DFT results

With r2SCAN+rVV10, we obtain for an F atom (bonded to C; one of 6 alike) of intact adsorbed hexafluoroacetylacetone (enol) on aminated m-HfO2(001) with 3.8 bridging NH2/nm² and 3.8 bridging OH/nm² (coverage 0.95 × 10¹⁴ cm⁻²) (remark: the surface is metastable, as it has a lower form; at best metastable, as a reacted form is lower; a bond of the surface opens) a fluorine–carbon bond length of 1.34 Å and a height relative to the topmost heavy atom of the surface before adsorption of 4.1 Å. With r2SCAN+rVV10, we obtain for an F atom (in C5H3F6O2; bonded to C; one of 6 alike) of reacted hexafluoroacetylacetone (enol) (turned into C5H3F6O2 (with H from the slab, on Si)) on Si(110), with one H on each top Si atom (coverage 0.80 per nm²) (remark: other products may be lower) a fluorine–carbon bond length of 1.34 Å and a height relative to the topmost heavy atom of the surface before adsorption of 4.7 Å. With r2SCAN+rVV10, we obtain for an F atom (bonded to C; 2.3 Å above the adsorbate-free surface's top heavy atom; one of 3 alike) of intact adsorbed hexafluoroacetylacetone (enol) on pristine GaAs(110) (coverage 0.74 × 10¹⁴ cm⁻²) a fluorine–carbon bond length of 1.34 Å.